Computed values

barium strontium iron oxide (BaSr2FeO5) (space group Immm, #71) / OFR2 (remark: doubtful: the k-mesh, or the interpolation on it, may be too coarse) / largest spin moment on one atom: 2.397 μB
cadmium manganese chromium selenide (CdMnCr4Se8) (space group F-43m, #216), at the lattice parameters of MgMnCr4Se8 / DFT-PBEsol / largest spin moment on one atom: 4.121 μB
NiSiO3 (space group R-3), -0.75% uniaxial strain along [0001] / TASK / largest spin moment on one atom: 1.693 μB
lanthanum iron aluminum oxide (La2FeAlO6) (space group I4/m, #87), -1.5% isotropic strain within the (001) plane / optB86b-vdW+SOC (remark: not the ground state) / largest spin moment on one atom: 2.419 μB / largest orbital moment on one atom, in size: 0.101 μB
VInSbF6 (space group P3, #143) / DFT-PBEsol / largest spin moment on one atom: 2.252 μB
potassium osmium fluoride (KOsF6) (space group R-3, #148) / vdW-DF-cx / largest spin moment on one atom: 1.966 μB
strontium nickel oxide (Sr2NiO3) (space group Immm, #71) / DFT-r2SCAN / largest spin moment on one atom: 0.000 μB
cesium molybdenum fluoride (Cs2MoF5) (space group P4/mmm, #123), -1.5% isotropic strain within the (001) plane / r²SCAN+D3(BJ)-ATM (remark: not the ground state) / largest spin moment on one atom: 1.936 μB / energy relative to the unstrained cell: 1.235 meV/atom / mean in-plane stress, positive in tension: -0.601 GPa
magnesium molybdenum selenide (MgMo2Se4) (space group Fd-3m, #227) / HISS (remark: not the ground state) / largest spin moment on one atom: 2.550 μB
sodium iron oxide (NaFeO3) (space group R-3, #148) / PBEsol+SOC / largest spin moment on one atom: 2.097 μB / largest orbital moment on one atom, in size: 0.001 μB
Ba2Au2CoO2Se2 (space group I4/mmm) / DFT-HSE06 (remark: doubtful: it relaxed to a cell whose proportions differ from the given one's by over 8%) / largest spin moment on one atom: 2.663 μB
BaRhAsO6 (space group P312), on the lattice of BaRhSbO6 / LDA+SOC / largest spin moment on one atom: 0.392 μB / largest orbital moment on one atom, in size: 0.039 μB
silver manganese indium telluride (AgMnInTe3) (space group P1, #1), +1.5% isotropic strain within the (100) plane / r²SCAN+rVV10 / largest spin moment on one atom: 4.476 μB
Cu2MnSiSe4 (space group I-42m, #121), at the lattice parameters of Cu2CdSiSe4 / DFT-r2SCAN / largest spin moment on one atom: 4.471 μB
NiRe2O8 (space group P-3m1), +3% biaxial strain in the (0001) plane / DFT-HSE06 / largest spin moment on one atom: 1.779 μB
Mg2Sc2MoWO8 (space group C2/m, #12), -0.75% uniaxial deformation along [010] / r²SCAN+D3(BJ)-ATM (remark: not the ground state) / largest spin moment on one atom: 1.621 μB
copper tin fluoride (CuSnF6) (space group P-1, #2), -4.5% uniaxial deformation along [010] / PBEsol+D3(BJ) / largest spin moment on one atom: 0.754 μB
barium cobalt fluoride (BaCo2F6) (space group P-31m, #162), +1.6% uniaxial deformation along [11-20] / PBEsol+U / largest spin moment on one atom: 2.774 μB
francium ruthenium fluoride (FrRuF6) (space group R-3m, #166) / PBEsol+SOC / largest spin moment on one atom: 2.054 μB / largest orbital moment on one atom, in size: 0.038 μB
cesium lithium manganese telluride (CsLiMnTe2) (space group I-4m2, #119), +0.8% isotropic strain within the (001) plane / LAK (remark: not the ground state) / largest spin moment on one atom: 4.418 μB
Sc3VO4Cl4 (space group Fmm2) / rVV10 / largest spin moment on one atom: 1.584 μB / energy of mixing from ScOCl and VOCl in the Pmmn structure: 12.64 meV/atom
magnesium nickel oxide (Mg2NiO3) (space group Immm, #71) / DFT-HSE06 / largest spin moment on one atom: 1.717 μB
molybdenum bromide (MoBr3) (space group R-3c, #167) / PBEsol+SOC (remark: not the ground state; doubtful: a missing or small moment may come from starting with too little spin, or none) / largest spin moment on one atom: 0.298 μB / largest orbital moment on one atom, in size: 0.008 μB
magnesium manganese zinc oxide (MgMn2Zn4O7) (space group R3m, #160) / DFT-HSE06 (remark: not the ground state) / largest spin moment on one atom: 4.237 μB